| Crystal | Case | Functional | Remark | Quadrupole coupling C_Q of ¹¹⁵In [MHz] | Field-gradient asymmetry η |
|---|---|---|---|---|---|
| reduced-density amorphous InGaZnO4 (ρ = 5.24 g cm⁻³) | In atom (bonded to 6 O; to 5 O without the defect; 2.60 Å from the defect) at interstitial H (charge +1; as a hydroxyl; nearest metals Ga at 2.3 Å, Zn at 2.6 Å, In at 2.6 Å, Zn at 3.1 Å and Zn at 3.4 Å) | r2SCAN | such values missed their lab check, which had only other elements; a learned potential made the glass; the sign means little, as η is near 1 | -218 | 0.92 |